## V4CrRu6Te (vanadium chromium ruthenium telluride) [I4/mmm, no. 139]
r²SCAN results
theoretical density: 8.75 g/cm3
ΔE vs. competing phases: 100 meV atom⁻¹
cohesive energy Ec: 5.40 eV per atom
D(EF): 0.73 per eV per atom

## Lu-Rh-Pb compound LuRh2Pb [Fm-3m, no. 225], (331)-oriented surface
GGA-PBEsol results
work function Φ: 3.58 eV

## LaReO4(CO3) [P21/c, no. 14]
HSE results
calculated minimum direct band gap: 5.31 eV

## (310) hafnium diantimonide surface [I4/mcm, no. 140]
r2SCAN+rVV10 results
γ_surf: 1.22 J m⁻²

## gamma-Nb4N3 [I4/mmm], (100) surface
BEEF-vdW, on RPBE's structures results
ΔE_CO* (BEEF-vdW): -2.18 eV

## Ti4AlO2 (titanium aluminum oxide) [P63/mmc, no. 194]
r²SCAN results
bulk elastic modulus: 180 GPa

## Ca-Ru-Al compound CaRuAl [Imma, no. 74]
r²SCAN results
formation energy from the elements: -0.31 eV per atom

## SrRh2P4 [I4/mmm]
r²SCAN results
elastic shear modulus: 55 GPa
Young's modulus E: 143 GPa

## GeTaMoO6 [P42nm]
r2SCAN+U+rVV10 results
bulk elastic modulus: 242 GPa

## Ta-Ni-Ru compound TaNi2Ru [Cmcm, no. 63], (010)-oriented surface
r²SCAN results
γ_surf: 2.57 J m⁻²

## Li-Ti-Zn compound LiTiZn2 [Fm-3m, no. 225]
r²SCAN results
remark: the magnetic order is undecided
largest site-resolved magnetic moment: 0.39 μ_B
net magnetization: 0.00 T
absolute DOS spin polarization at EF: 0.00 %
energy change from FM to the most stable non-FM ordering: -2 meV per magnetic atom

## K2VSbS5 [P21/m, no. 11]
an optimally tuned hybrid with spin-orbit coupling results
calculated band gap Eg: 2.99 eV